Zr4NiSn [P4/mcc], Pb substituting for Sn, 1 in 4 by LDA (remark: doubtful: it includes the strain energy of another functional's geometry) => substitution energy 0.8 eV